Computed values

When the trigonal GaAlInN3(11-20) surface (P3m1, #156) (9.1 Å slab) is calculated with LDA, the work function Φ is 5.05 eV.
When the rock salt ZnO(110) surface (9.2 Å slab) is calculated with PBE, the work function Φ is 5.23 eV. Experimentally, ZnO (P63mc) has a work function of 4.6 eV (catalyst support, n-type).
When neutral gallium on the indium site (GaIn) (site 2 of 2) in rhombohedral In2GaAlP4 (R3m, #160) (32-atom supercell, elemental reference states) is calculated with PBEsol, the ΔE_f is -0.43 eV.
We ran PBEsol on substitutional gallium on the aluminum site (GaAl) (next to 7 Al and 5 Ni) in monoclinic Ni3Al5 (C2/m, #12) (1 in every 20 substituted) and found that its energy of substitution is 0.19 eV.
When a neutral Cu-on-Al antisite (site 3 of 4) in CuAl7 (C2/m) (32-atom cell) is calculated with vdW-DF-cx, the density of states N(E) averaged over approximately E_F ± 0.4 eV is 0.367 states/eV per atom.
When the rhombohedral AgGaNBr(11-20) surface (R3m, #160) (10.0 Å slab) is calculated with r2SCAN+D3(BJ)-ATM+SOC, the calculated band gap is 0.95 eV.
We ran r2SCAN on the orthorhombic TiW(100) surface (Cmmm, #65) (11.0 Å slab) and found that its mean NN distance is 2.674 angstrom, its geometric slab thickness excluding atomic radii is 9.372 angstrom and its minimum interatomic distance is 2.608 angstrom.
When InGaCuO4 (R3m) is calculated with PBE (remark: doubtful), the density of states N(E) averaged over approximately E_F ± 0.4 eV is 0.267 states/eV per atom and the spin polarization near the Fermi level is -64.40 %.
We ran PW91 on the monoclinic RuCo(001) surface (P2/m, #10) (6.4 Å slab) and found that its total magnetic moment per atom is 0.74 Bohr magnetons per atom.
When the monoclinic IrPt(100) surface (C2/m, #12) (18.0 Å slab) is calculated with PBE, the density of states N(E) averaged over approximately E_F ± 0.2 eV is 1.381 states/eV per atom.
When orthorhombic ZnTiO3 (Pna21, #33) is calculated with r2SCAN (remark: doubtful), the m_e* is 1.88 m₀.
We ran AM05 on the rhombohedral Sr2NF(11-20) surface (R-3m, #166) (5.7 Å slab) (remark: doubtful: the pseudopotential, basis or grid may have caused an error) and found that its electron affinity is 1.14 eV.
We ran PBEsol on orthorhombic Al2Ga2MgZnO8 (Imm2, #44) and found that its modulus of rigidity (Hill average) is 89.29 GPa, its modulus of elasticity (Hill average) is 231.2 GPa, its highest Gamma-point phonon wavenumber of the calculated cell is 710.7 cm-1, its excess enthalpy over a mechanical mixture of Imma AlGaZnO4 and Imma AlGaMgO4 is -1.718 meV/atom, its Poisson's ratio (Voigt–Reuss–Hill average) is 0.295 and its v_L (polycrystal) is 7.909 km s⁻¹.
When lonsdaleite (C) is calculated with HSE03, the calculated largest gap near E_F is 4.159 eV and the calculated E_LUMO − E_HOMO is 4.159 eV. In the lab, C (diamond, Fd-3m) shows a band gap of 5.5 eV (300 K).
We ran HSE06@PBE on a sheet of InGaSSe (P3m1) (2 layers) and found that its calculated band gap is 1.91 eV.
We ran revPBE+D3(BJ) on the WZ InP(10-10) surface (7.3 Å slab) (remark: doubtful: it includes the strain energy of another functional's geometry) and found that its surface energy is 0.80 J m-2. Measurements on InP (F-43m) find a surface energy of 0.86 J/m² ((110) face, fracture surface energy).